First-principles data

C3Br6 (space group P-1)
functional: rVV10
conduction-band effective mass: 1.60 m_e

In2Al5Sb6As (space group R3m), -1.5% biaxial strain in the (0001) plane
functional: PET-MAD-S 1.6 (machine-learned potential)
strain-induced change in total energy: 4.268 meV per atom
direction-averaged in-plane stress σ_ip (positive for tension): -1.575 GPa

hexagonal MgPbZnSe₃ (space group P6₃mc), P = 6 GPa
functional: vdW-DF-cx
conduction-band effective mass: 0.51 m_e

In2B3N5 (space group I-4m2), at 8 GPa
functional: LAK
cell volume per atom: 9 Å³/atom